Simulation summary

- Cs2CdZnSc2Se3S3 in Amm2, orthorhombic: r2SCAN crystallographic density D_x 4.34 g/cm^3, energy above the lowest-energy combination of other phases 55 meV/atom, E_coh 3.92 eV atom⁻¹
- CsLiNi6Sb2O12 in C2/m, monoclinic: r2SCAN+U weighted surface energy of the Wulff shape 0.60 J m-2, percentage area of the main crystallographic form in the equilibrium habit 58 %, equilibrium crystal shape (ECS) flatness 3.06, elongation of the equilibrium crystal habit 1.06, energy of formation of a 5 nm nanocrystal -1.421 eV atom⁻¹
- GaAlF6 (gallium aluminum fluoride) in R-3, rhombohedral: r2SCAN r2SCAN electronic dielectric constant 2.07
- ZnBe2S3 in Cmc21: r2SCAN electron effective mass for density of states calculations 1.11 m_0, hole density-of-states effective mass 1.53 m_0, minimum energy separation to the next conduction band for states near the CBM 0.63 eV, lightest principal electron mass 0.38 m_0, heaviest principal electron mass 1.06 m_0, absolute CBM offset between spin channels 0.00 eV
- Sc6Hf2N7 in P4332, dilute O solute: r2SCAN E_sol(O_N) -6.62 eV, E_sol(O_N) at the solubility limit 0.39 eV, volume change per O atom substituting for N -1.1 Å³
- Ca2GeS4(121) surface in Pnma, orthorhombic: r2SCAN ionisation energy 5.6 eV
- La47ScNi15B (lanthanum scandium nickel boride) in Cm, monoclinic, spin polarization neglected: r2SCAN heat of formation -0.1 eV atom⁻¹
- Ta-Pt-Al compound TaPtAl in F-43m, cubic: r2SCANh heat of formation -0.9 eV atom⁻¹
- CaCu5-type ThFe5(11-20) surface: r2SCAN surface energy per unit area 2.0 J m-2
- WNiB (tungsten nickel boride) in P-62m, hexagonal: r2SCAN net magnetization 0.0 μB/atom
- GeRuO4 in Cmmm, orthorhombic: r2SCAN incompressibility 262 GPa
- CsMg4B3N6 in P21/c, monoclinic: r2SCAN cell volume per atom 16 Å³ per atom
- tetragonal zirconium oxysulfide(001) surface: r2SCAN surface energy per unit area 0.5 J m-2
- SrLa7GaAl7O24 in R3, rhombohedral: r2SCAN crystallographic density D_x 6.42 g/cm^3, energy above the lowest-energy combination of other phases 21 meV/atom, E_coh 6.57 eV atom⁻¹, D(E_F) 0.40 per eV per atom
- In3Te2 in R-3m, (0001) surface: r2SCAN+rVV10 vacuum work function 4.2 eV
- CsTa12Ge3C6Se6 in P-62m, hexagonal: r2SCAN shear modulus 29 GPa, Young's modulus 76 GPa